Mo<sub>3</sub>SSe<sub>3</sub>Te<sub>2</sub> [P3m1] was studied in r²SCAN+rVV10, where its lowest optical phonon at the zone centre (negative if imaginary) equals 12.74 cm⁻¹.
Within PET-OMat-S (machine-learned potential), Y<sub>3</sub>PdZn<sub>3</sub>Si<sub>2</sub> [P-62m] is found to have a volume of 19.4 Å³/atom.
Within PET-OMat-S (machine-learned potential), Sc<sub>3</sub>RuAg<sub>2</sub> [P4/mmm] (+2% uniaxial strain along [001], other dimensions held) is found to have an energy relative to the unstrained cell of 2.692 meV/atom and a uniaxial stress, positive in tension of 2.193 GPa.
Within r2SCAN, Zn<sub>3</sub>Y<sub>6</sub>Al<sub>2</sub>In [Immm] (remark: without LO-TO splitting) is found to have a top optical phonon of 259 cm-1.
Cu<sub>6</sub>Ge<sub>2</sub>S [P-62m] was studied in r2SCAN, where its density of states within about 0.2 eV of the Fermi level equals 0.285 states/eV per atom.
TaPbP [P4/nmm] was studied in r2SCAN, where its density of states within about 0.2 eV of the Fermi level equals 0.408 states/eV per atom.
Within B1WC, CsRbK<sub>2</sub>CdAs<sub>2</sub> [R3m] is found to have a calculated band gap of 1.33 eV.
Within LDA, tetragonal AuCo₂MnN [P4/mmm, no. 123] is found to have a calculated band gap of 0.00 eV.